Simulation summary

cubic V12CoPd3 (Fm-3) by mBEEF (remark: doubtful: it includes the strain energy of another functional's geometry) -> enthalpy of mixing ΔH_mix from the Pm-3n end members V3Co and V3Pd -0.594 meV atom⁻¹